First-principles data

* LaPd4Pt2Sb in #115: PET-MAD-S 1.6 (machine-learned potential) enthalpy of mixing ΔH_mix from the P4/mmm end members LaPd6Sb and LaPt6Sb -7.432 meV/atom